DFT results

We ran MACE-MPA-0 (machine-learned potential) on cubic K₂SnBr₆ and found that its volume per atom is 35.7 Å³ per atom. We ran CHGNet 0.3.0 (machine-learned potential) on rhombohedral La₂CoNi in R3m, No. 160 (P = 6 GPa) (remark: doubtful: it relaxed to a cell whose proportions differ from the given one's by over 8%) and found that its volume per atom is 21.6 Å³ per atom.